Computed values

Formula & Symmetry & Theory & Remark & Result \\
\hline
Ga$_{2}$TeSe & R3m, No. 160 & rev-vdW-DF2 & - & G$_{Hill}$ 16.04 GPa; Young's modulus E in the Hill approximation 40.24 GPa; second-order elastic constant C$_{11}$ 77.31 GPa; second-order elastic constant C$_{12}$ 18.98 GPa; second-order elastic constant C$_{13}$ 11.93 GPa \\
Mg$_{4}$ZnS$_{5}$ & R3m, No. 160 & DFT-r2SCAN & without LO-TO splitting & highest phonon wavenumber at q = 0 (without LO–TO splitting) 419 1/cm \\